Crystal  Symmetry  Functional  Result
potassium protactinium plutonium selenide (K2Pa2PuSe6)  C2/m  r2SCAN+rVV10  EFG V_zz (K) -1.12 ×10²¹ V/m²; EFG asymmetry parameter η at the K site 0.09; magnitude of e²qQ/h at the K site 1.63 MHz; highest NQR transition frequency for K 0.817 MHz
potassium thallium manganese oxide (K2Tl2MnO6)  C2/m  HSE06 hybrid DFT  computed bandgap energy 2.6 eV
Ra2B2O5  P-1  r2SCAN meta-GGA  energy separation between the two highest valence bands 0.09 eV
vanadium tungsten oxide (V5W3O20)  P1  r2SCAN+U  second-order elastic constant C45 0.2 GPa; second-order elastic constant C46 0.0 GPa; second-order elastic constant C56 -0.6 GPa